First-principles data

Compound  Space group  Case  Functional  Smallest eigenvalue of the on-site force-constant matrix of La [eV/Å²]  Intermediate principal on-site spring constant k_mid of lanthanum [eV/Å²]  on-site IFC of La (stiffest axis) [eV/Å²]
α-Ga2O3  R-3c  La on Ga's site, neutral, La relaxed off the site  DFT (r2SCAN)  11.5  26.7  26.7